With r2SCAN+rVV10, we obtain for a top Hf atom (originally bonded to 6 F) carrying 4 CH3 (the surface has 4 F fewer) on HfF4 surface with (-111) orientation (1.78 nm^2 surface supercell) an atoms-in-molecules (AIM) Bader charge of Hf of 2.42 e, a total ligand charge from Bader analysis of -2.11 e, a Δz(Hf), outward positive of 0.91 Å, a shortest surface bond of the Hf atom of 2.19 Å and a number of unbroken bonds between the Hf atom and the surface of 2.